Ca2ScNbO6 [R3, #146] | DFT-r2SCAN | total (electronic + ionic) dielectric constant 26